Calculated properties

We ran r2SCAN on the (1 1 0) surface of Sn2AgY in P4/mmm, No. 123 and found that its surface energy is 0.86 J/m2.

When the (11-20) surface of Hf9Mo4P in P63/mmc is calculated with r2SCAN, the surface energy is 2.19 J/m2.